First-principles data

MS0 predicts that Ge substituting for Si in CaAlSi (I41md) (1 in 10) has a density of states within about 0.4 eV of the Fermi energy of 0.326 states/eV per atom.